Compound	Functional	Remark	Cu–N distance in the transition state, breaking bond [Å]	net Bader charge of the adsorbate at the transition state [e]	ZPE correction to Ea,fwd [eV]
ligand dissociation Cu(CH3N(CH3)CH2C(CH3)O)* → Cu* + CH3N(CH3)CH2C(CH3)O* on the Al-terminated (001) face of θ-CuAl2	rev-vdW-DF2	the saddle has no imaginary mode on a rigid slab	2.74	-2.46	-0.02